First-principles data

r2SCAN run on ScHfZr [I4mm, No. 107] finished: mean Bader charge (Sc) = 1.04 e, mean Bader charge (Hf) = -0.81 e, mean Bader charge (Zr) = -0.24 e